First-principles data

Calculations on the initial uptake of tetrakis(ethylmethylamido)hafnium with no inhibitor on bare Cu(111) versus bare amorphous HfO2 (precursor at 10 Pa) with transition-state theory on optB88-vdW//r²SCAN+rVV10 (no better than guessing on published processes) (remark: r2SCAN+rVV10 missed its lab check on sticking probabilities; first steps on ideal surfaces, not a film's selectivity; one patch of a glass that a learned potential made; this approach missed its lab check on selectivity; uptake on Cu(111) may be too high; uptake on bare HfO2 may be too high) yield a log10 of the uptake rate on Cu(111) over that on bare HfO2 (150 °C) of 0.0, a log10 of the uptake rate on Cu(111) over that on bare HfO2 (250 °C) of 0.0 and a log10 of the uptake rate on Cu(111) over that on bare HfO2 (350 °C) of -0.3.